Simulation summary

Hf2NiC (Cmcm)
functional: HISS
calculated band gap: 0.00 eV

(10-10)-oriented BaCuO2 surface (P3_121, No. 152), 16.3 Å film
functional: DFT-r2SCAN
surface energy: 0.73 J/m²

PtNi2B (Cmcm, No. 63), neutral O interstitial defect (O_i), 24-atom cell
functional: r2SCAN+rVV10
density of states within about 0.4 eV of the Fermi level: 0.618 states/eV per atom

Chevrel-phase Mo3Te4, Cu incorporated on the Mo sublattice (CuMo), 1 in 12
functional: PET-OMAD-S+D3(BJ) (machine-learned potential)
substitution energy: 1.18 eV